Calculated properties

Q: What does r2SCAN+D4 give for AgC4N3 (space group Ima2)?
A: The density is 2.73 g cm⁻³ and the energy relative to competing phases is 515 meV atom⁻¹.

When RbH (Fm-3m) is measured, the cohesive energy is 1.82 eV per atom. When RbH (cubic, Fm-3m) is measured, the density is 2.6 g/cm³ (298 K).
Q: What does DFT (r2SCAN) give for rubidium hydride (RbH) (space group Pm-3m)?
A: The density is 3.16 g cm⁻³, the energy relative to competing phases is 36 meV atom⁻¹ and the cohesive energy is 1.76 eV/atom.

Q: What does r2SCAN+rVV10 give for Na6LiP5O16 (space group Cc)?
A: The density is 2.45 g cm⁻³ and the cohesive energy is 4.98 eV/atom.

Task: estimate the r2SCAN+rVV10 result for Ba2SrCl6 (space group P-62m).
Answer: density 3.88 g cm⁻³ and cohesive energy 4.59 eV/atom

Task: estimate the r2SCAN+rVV10 result for NaAsTe2 (space group C2).
Answer: density 4.88 g cm⁻³, energy relative to competing phases 26 meV atom⁻¹ and cohesive energy 2.72 eV/atom

Task: estimate the DFT (r2SCAN) result for Ca2InS2Br3 (space group C2/m).
Answer: density 3.32 g cm⁻³, energy relative to competing phases 40 meV atom⁻¹ and cohesive energy 3.87 eV/atom

Q: What does DFT (r2SCAN) give for ZrNb3 (space group P4/nmm)?
A: The density is 7.95 g cm⁻³, the cohesive energy is 6.20 eV/atom and the density of states at the Fermi level is 1.488 per eV per atom.

Task: estimate the DFT (r2SCAN) result for RbNaMg2F6 (space group Cmcm).
Answer: density 3.57 g cm⁻³, energy relative to competing phases 32 meV atom⁻¹ and cohesive energy 4.55 eV/atom

Q: What does DFT (PBE) give for Rb2Ba4O (space group F-43m)?
A: The density is 2.55 g cm⁻³, the energy relative to competing phases is 136 meV atom⁻¹, the cohesive energy is 2.34 eV/atom and the density of states at the Fermi level is 1.31 per eV per atom.

Task: estimate the r2SCAN+rVV10 result for vacancy-ordered double perovskite potassium hexabromopalladate(IV).
Answer: density 4.18 g cm⁻³ and cohesive energy 2.79 eV/atom

Q: What does r2SCAN+D4 give for L-antimony(III) oxyfluoride (space group Pnma)?
A: The density is 5.30 g cm⁻³ and the energy relative to competing phases is -9 meV atom⁻¹.

Task: estimate the DFT (r2SCAN) result for BaCdIn2Pb (space group I4mm).
Answer: density 7.34 g cm⁻³, energy relative to competing phases 29 meV atom⁻¹, cohesive energy 2.58 eV/atom and density of states at the Fermi level 0.25 per eV per atom

Task: estimate the DFT (r2SCAN) result for K4AgGaS4 (space group I222).
Answer: density 2.79 g cm⁻³, energy relative to competing phases 21 meV atom⁻¹ and cohesive energy 3.24 eV/atom

Q: What does DFT (r2SCAN) give for Zn6Ge3Se5S7 (space group P1)?
A: The density is 4.38 g cm⁻³, the energy relative to competing phases is 23 meV atom⁻¹ and the cohesive energy is 3.24 eV/atom.

Q: What does DFT (r2SCAN) give for Th2Ru6C5 (space group P4/mbm)?
A: The density is 10.84 g cm⁻³, the energy relative to competing phases is -26 meV atom⁻¹, the cohesive energy is 7.01 eV/atom and the density of states at the Fermi level is 0.51 per eV per atom.

Q: What does DFT (r2SCAN) give for ZnAu2O4 (space group I41/a)?
A: The density is 10.38 g cm⁻³, the energy relative to competing phases is 11 meV atom⁻¹ and the cohesive energy is 3.37 eV/atom.